DFT results

compound, symmetry, case, functional, remark, result
Hf2CN, C2/m, "(100) surface, 14.6 Å film", GGA-PBE, -, mean distance to the closest neighbouring atom 2.231 angstrom; z_max − z_min of the slab's atomic positions 12.88 angstrom; shortest interatomic contact 2.181 angstrom
BeOs2Si, -, "(110)-cut slab, about 8 Å thick (on the ordered crystal's own axes), with Ge for the outermost Be", GGA-PBEsol, -, mean distance to the closest neighbouring atom 2.448 angstrom; out-of-plane distance between the outermost atoms 7.111 angstrom; distance from a substituted site to the nearest host atom in the film 2.543 angstrom
La2O2Te, I4/mmm, "(101) facet, 7.9 Å film", GGA-PBE, -, mean distance to the closest neighbouring atom 2.501 angstrom; z_max − z_min of the slab's atomic positions 6.099 angstrom; shortest interatomic contact 2.239 angstrom
TiW2, C2/m, "(100) facet, 7.8 Å film", GGA-PBE, -, mean distance to the closest neighbouring atom 2.650 angstrom; z_max − z_min of the slab's atomic positions 6.536 angstrom; shortest interatomic contact 2.510 angstrom
1T-SnSSe, -, "2D sheet, 4 layers", PBE+D3(BJ), -, mean distance to the closest neighbouring atom 2.639 angstrom; out-of-plane distance between the outermost atoms 20.88 angstrom; average interlayer spacing 5.933 angstrom
rock-salt InN, Fm-3m, "(110) surface, 11.5 Å film", GGA-PBEsol, -, mean distance to the closest neighbouring atom 2.271 angstrom; z_max − z_min of the slab's atomic positions 9.803 angstrom; shortest interatomic contact 2.197 angstrom
InGaNAs, P3m1, "(11-20) facet, 5.6 Å film", GGA-PBE, -, mean distance to the closest neighbouring atom 2.172 angstrom; z_max − z_min of the slab's atomic positions 4.786 angstrom; shortest interatomic contact 1.913 angstrom
YSc2In3N6, C2/m, "(100) facet, 20.9 Å film", r²SCAN, -, mean distance to the closest neighbouring atom 2.279 angstrom; z_max − z_min of the slab's atomic positions 18.77 angstrom; shortest interatomic contact 2.202 angstrom
GeSSe, P3m1, "sheet, 2 layers", PBE+D3(BJ), -, mean distance to the closest neighbouring atom 2.478 angstrom; out-of-plane distance between the outermost atoms 8.858 angstrom; average interlayer spacing 5.987 angstrom
CaAl2Si2, P-3m1, "(11-20) facet, 4.1 Å film", GGA-PBEsol, -, mean distance to the closest neighbouring atom 2.557 angstrom; z_max − z_min of the slab's atomic positions 2.432 angstrom; shortest interatomic contact 2.459 angstrom
LiAg, -, "(110) film, about 11 Å thick, with Gd for the outermost Li", GGA-PBEsol, -, mean distance to the closest neighbouring atom 2.816 angstrom; out-of-plane distance between the outermost atoms 19.03 angstrom; distance from a substituted site to the nearest host atom in the film 3.074 angstrom
Li4AlTaO6, Amm2, "(010) surface, 15.5 Å film", GGA-PBEsol, -, mean distance to the closest neighbouring atom 1.863 angstrom; z_max − z_min of the slab's atomic positions 14.20 angstrom; shortest interatomic contact 1.727 angstrom
AlN, Fm-3m, "(110) facet, 21.5 Å film", GGA-PBEsol, -, mean distance to the closest neighbouring atom 1.991 angstrom; z_max − z_min of the slab's atomic positions 19.94 angstrom; shortest interatomic contact 1.927 angstrom
TaWN2, P-6m2, "(11-20) facet, 7.2 Å film", r²SCAN, -, mean distance to the closest neighbouring atom 2.119 angstrom; z_max − z_min of the slab's atomic positions 5.706 angstrom; shortest interatomic contact 2.029 angstrom
TiSnSe4, P21/m, "sheet, 2 layers", PBE+D3(BJ), -, mean distance to the closest neighbouring atom 2.590 angstrom; out-of-plane distance between the outermost atoms 9.307 angstrom; average interlayer spacing 5.990 angstrom
Li2Ag, R3m, "(11-20) surface, 7.4 Å film", GGA-PBE, -, mean distance to the closest neighbouring atom 2.684 angstrom; z_max − z_min of the slab's atomic positions 6.734 angstrom; shortest interatomic contact 2.665 angstrom
RuCuAl2, Cmme, "(110) facet, 4.3 Å film", GGA-PBEsol, -, mean distance to the closest neighbouring atom 2.480 angstrom; z_max − z_min of the slab's atomic positions 2.405 angstrom; shortest interatomic contact 2.430 angstrom
scacchite (MnCl2), R-3m, "sheet, 3 layers", rev-vdW-DF2, not the ground state, mean distance to the closest neighbouring atom 2.531 angstrom; out-of-plane distance between the outermost atoms 14.48 angstrom; average interlayer spacing 5.843 angstrom
CdZnO2, R3m, "(11-20) facet, 8.4 Å film", GGA-PBEsol, -, mean distance to the closest neighbouring atom 1.971 angstrom; z_max − z_min of the slab's atomic positions 7.148 angstrom; shortest interatomic contact 1.856 angstrom
CoNiSi2, Pmc21, "(010) surface, 5.8 Å film", GGA-PBE, -, mean distance to the closest neighbouring atom 2.231 angstrom; z_max − z_min of the slab's atomic positions 4.843 angstrom; shortest interatomic contact 2.201 angstrom
KF, Fm-3m, "(001) surface, 21.2 Å film", GGA-PBEsol, -, mean distance to the closest neighbouring atom 2.637 angstrom; z_max − z_min of the slab's atomic positions 18.55 angstrom; shortest interatomic contact 2.617 angstrom
HgZnSSe, P3m1, "(11-20) facet, 8.0 Å film", GGA-PBEsol, -, mean distance to the closest neighbouring atom 2.382 angstrom; z_max − z_min of the slab's atomic positions 6.975 angstrom; shortest interatomic contact 2.267 angstrom
IrPt2, Immm, "(001) facet, 12.5 Å film", GGA-PBE, -, mean distance to the closest neighbouring atom 2.704 angstrom; z_max − z_min of the slab's atomic positions 10.86 angstrom; shortest interatomic contact 2.681 angstrom
B2 GaCo, Pm-3m, "(110) surface, 4.1 Å film", GGA-PBE, -, mean distance to the closest neighbouring atom 2.519 angstrom; z_max − z_min of the slab's atomic positions 2.404 angstrom; shortest interatomic contact 2.519 angstrom